Computed values

[r²SCAN] tetragonal tantalum dioxide (TaO2) in #141: density = 10.04 g/cm3, energy relative to the most stable decomposition products = 113 meV/atom, atomization energy per atom = 7.32 eV per atom, D(E_F) = 0.21 per eV per atom [lab value: TaO2 (phase not stated): density 10 g/cm³ (tetragonal)]
[a switching path (energies and Berry phases in r²SCAN+rVV10)] orthorhombic Ag2GeS3 in #36: theoretical polarization switching field = 33.8 MV/cm
[r²SCAN] rhombohedral Cs2HBr3Cl2 in #166: density = 3.61 g/cm3, energy relative to the most stable decomposition products = 54 meV/atom, atomization energy per atom = 2.51 eV per atom
[r²SCAN] cubic Ru2ZnTe in #225: net spin moment = 0.00 μB/atom
[r²SCAN] rhombohedral GaSi2As in #160: density = 3.90 g/cm3, energy relative to the most stable decomposition products = 50 meV/atom, atomization energy per atom = 3.94 eV per atom
[r²SCAN] monoclinic LaBi3O4S2 in #6: net spin moment = 0.00 μB/atom
[PBE] orthorhombic Li2PbO2 in #43: effective mass of electrons = 0.51 m_e
[r²SCAN+rVV10, for the best-conducting or the mean polarisation] hexagonal indium monotelluride (InTe) in #194: E_pl of the lowest plasmon mode (best-conducting or average polarization) = 14.15 eV
[HSE06+D3] trigonal Li2ThAs2 in #164: net spin moment = 0.00 μB/atom
[rev-vdW-DF2] LiB3N3Br in P-6: ΔH_f = -1.36 eV per atom
[r²SCAN] monoclinic Mg2IrH4 in #12: mean atomic volume = 10.0 A^3/atom
[r²SCAN] trigonal LiZn4N3 in #156: net spin moment = 0.00 μB/atom